First-principles data

DFT (r2SCAN) predicts that HfTi$_{5}$ (Immm, orthorhombic) has a mean interband ε2 from 800 to 2500 nm of 44. DFT (r2SCAN) predicts that Mn$_{6}$C$_{2}$N (P$\bar{3}$1m, trigonal) has a mean interband ε2 from 800 to 2500 nm of 29. DFT (r2SCAN) gives CrMnCo$_{2}$ (P4/mmm, tetragonal) a mean interband ε2 from 800 to 2500 nm of 24. DFT (r2SCAN) gives LaNb$_{2}$Al$_{4}$ (I4/mmm, tetragonal) a mean interband ε2 from 800 to 2500 nm of 33. DFT (r2SCAN) gives SrMnGa2Ge (P4/mmm) a mean interband ε2 from 800 to 2500 nm of 20. DFT (r2SCAN) gives Mg2Pd2Au3 (C2/m) a mean interband ε2 from 800 to 2500 nm of 28. DFT (r2SCAN) predicts that CrMnFe$_{2}$ (Immm, orthorhombic) has a mean interband ε2 from 800 to 2500 nm of 27. r²SCAN+rVV10 predicts that YBi$_{2}$ (Pnma, orthorhombic) has a mean interband ε2 from 800 to 2500 nm of 30. DFT (r2SCAN) gives ZrRuSi (P$\bar{6}$2m, hexagonal) a mean interband ε2 from 800 to 2500 nm of 21. DFT (r2SCAN) predicts that RhPt$_{2}$Au (P4/mmm, tetragonal) has a mean interband ε2 from 800 to 2500 nm of 63. DFT (r2SCAN) gives Ti$_{2}$NiIrCu$_{2}$Ga$_{2}$ (P$\bar{4}$m2, tetragonal) a mean interband ε2 from 800 to 2500 nm of 23. DFT (r2SCAN) predicts that CaZr$_{4}$Ru$_{5}$ (P4/mmm, tetragonal) has a mean interband ε2 from 800 to 2500 nm of 28. DFT (r2SCAN) predicts that Tm$_{2}$AlSi$_{2}$ (Immm, orthorhombic) has a mean interband ε2 from 800 to 2500 nm of 18. DFT (r2SCAN) predicts that Sc$_{3}$Mg$_{3}$Pd$_{2}$ (P$\bar{6}$2m, hexagonal) has a mean interband ε2 from 800 to 2500 nm of 51. DFT (r2SCAN) gives YScRuSi$_{2}$ (I$\bar{4}$m2, tetragonal) a mean interband ε2 from 800 to 2500 nm of 19. DFT (r2SCAN) predicts that Co$_{2}$RhSi$_{2}$ (P4/mbm, tetragonal) has a mean interband ε2 from 800 to 2500 nm of 29. DFT (r2SCAN) predicts that Mg$_{2}$Ag$_{8}$In (Imm2, orthorhombic) has a mean interband ε2 from 800 to 2500 nm of 39. DFT (r2SCAN) gives CaYPd5Ge2 (P4/mmm) a mean interband ε2 from 800 to 2500 nm of 33. DFT (r2SCAN) gives LaRhZnGe2 (I-4m2) a mean interband ε2 from 800 to 2500 nm of 28. DFT (r2SCAN) gives BaLaPd$_{8}$B$_{2}$ (P6/mmm, hexagonal) a mean interband ε2 from 800 to 2500 nm of 37. r²SCAN+rVV10 predicts that La$_{8}$Bi$_{3}$AsTe$_{4}$ (R$\bar{3}$m, rhombohedral) has a mean interband ε2 from 800 to 2500 nm of 2.4. DFT (r2SCAN) gives AgAu$_{2}$Zn (Cmmm, orthorhombic) a mean interband ε2 from 800 to 2500 nm of 34. DFT (r2SCAN) gives Ti2Nb3Sn2 (C2/m) a mean interband ε2 from 800 to 2500 nm of 43. DFT (r2SCAN) predicts that Ag$_{2}$AuZn$_{2}$ (C2/m, monoclinic) has a mean interband ε2 from 800 to 2500 nm of 34. DFT (r2SCAN) predicts that Ni$_{2}$Rh$_{2}$AsP (P4mm, tetragonal) has a mean interband ε2 from 800 to 2500 nm of 23. DFT (r2SCAN) gives Hf$_{6}$P$_{2}$N (C2/m, monoclinic) a mean interband ε2 from 800 to 2500 nm of 32. r²SCAN+rVV10 gives PtSnTe4 (P2/m) a mean interband ε2 from 800 to 2500 nm of 29. DFT (r2SCAN) gives BaNiZnGa$_{2}$ (P4/mmm, tetragonal) a mean interband ε2 from 800 to 2500 nm of 26. DFT (r2SCAN) gives Ti6SnN (R-3m) a mean interband ε2 from 800 to 2500 nm of 31. DFT (r2SCAN) predicts that Ti3Ru4Zn (R-3m) has a mean interband ε2 from 800 to 2500 nm of 32. DFT (r2SCAN) gives Y$_{6}$CuZn$_{5}$ (Immm, orthorhombic) a mean interband ε2 from 800 to 2500 nm of 16. DFT (r2SCAN) gives PdPtAg$_{4}$ (Pmmm, orthorhombic) a mean interband ε2 from 800 to 2500 nm of 23.